DFT results

crystal, space group, case, method, remark, highest zone-center phonon frequency [cm-1]
CoAl3, "P4/mmm, #123", +2.4% biaxial strain in the (001) plane, DFT (LDA), without LO-TO splitting, 320